compound & symmetry & method & result \\
\hline
Rb2Ag2ZrSeS3 & P1 & r2SCAN+rVV10 & Bader volume averaged over Rb sites 28.5 Å³; Bader volume averaged over Ag sites 22.5 Å³; Bader volume averaged over Zr sites 14.0 Å³; Bader volume averaged over Se sites 36.0 Å³; Bader volume averaged over S sites 32.0 Å³ \\
Ni5Al3Si2 & Cmcm & r²SCAN & Bader volume averaged over Ni sites 15.3 Å³; Bader volume averaged over Al sites 6.2 Å³; Bader volume averaged over Si sites 13.1 Å³ \\
tetragonal Fe₃Pt & I4/mmm & r²SCAN & Bader volume averaged over Fe sites 11.1 Å³; Bader volume averaged over Pt sites 19.2 Å³ \\
Tl2Sc2US6 & C2/m & r2SCAN+rVV10 & Bader volume averaged over Tl sites 30.7 Å³; Bader volume averaged over Sc sites 10.2 Å³; Bader volume averaged over U sites 19.2 Å³; Bader volume averaged over S sites 29.5 Å³ \\
hexagonal chromium(III) phosphide & P-6m2 & r²SCAN & Bader volume averaged over Cr sites 9.5 Å³; Bader volume averaged over P sites 14.7 Å³ \\
Al2Si2O7 & C2/c & r²SCAN & Bader volume averaged over Al sites 3.4 Å³; Bader volume averaged over Si sites 2.7 Å³; Bader volume averaged over O sites 14.8 Å³ \\
VAl8 & I4/mmm & r²SCAN & Bader volume averaged over V sites 14.0 Å³; Bader volume averaged over Al sites 15.9 Å³ \\
monoclinic Y₂Ti₄Al₃N₃ & C2/c & r²SCAN & Bader volume averaged over Y sites 14.8 Å³; Bader volume averaged over Ti sites 10.5 Å³; Bader volume averaged over Al sites 22.9 Å³; Bader volume averaged over N sites 12.6 Å³ \\
orthorhombic TaAlB₄ & Immm & r²SCAN & Bader volume averaged over Ta sites 12.0 Å³; Bader volume averaged over Al sites 4.3 Å³; Bader volume averaged over B sites 9.2 Å³ \\
MoNi4Pt3 & Immm & r²SCAN & Bader volume averaged over Mo sites 12.1 Å³; Bader volume averaged over Ni sites 10.6 Å³; Bader volume averaged over Pt sites 16.6 Å³ \\
tetragonal Y₅Ga₃ & P4/ncc & r²SCAN & Bader volume averaged over Y sites 20.0 Å³; Bader volume averaged over Ga sites 35.4 Å³ \\
tetragonal KAcSnBr₆ & P4₂nm & r2SCAN+rVV10 & Bader volume averaged over K sites 21.4 Å³; Bader volume averaged over Ac sites 26.1 Å³; Bader volume averaged over Sn sites 23.7 Å³; Bader volume averaged over Br sites 44.8 Å³ \\
rhombohedral CuTaO₃ & R-3 & r²SCAN & Bader volume averaged over Cu sites 11.7 Å³; Bader volume averaged over Ta sites 9.3 Å³; Bader volume averaged over O sites 12.3 Å³ \\
rhombohedral Sr₂Rh₃Sn & R-3m & r²SCAN & Bader volume averaged over Sr sites 17.4 Å³; Bader volume averaged over Rh sites 22.5 Å³; Bader volume averaged over Sn sites 21.1 Å³ \\
orthorhombic Ti₃GeN & Cmcm & r²SCAN & Bader volume averaged over Ti sites 10.8 Å³; Bader volume averaged over Ge sites 22.8 Å³; Bader volume averaged over N sites 11.6 Å³ \\
triclinic Y₃Fe₂Ir₄ & P-1 & r²SCAN & Bader volume averaged over Y sites 14.1 Å³; Bader volume averaged over Fe sites 13.3 Å³; Bader volume averaged over Ir sites 22.0 Å³ \\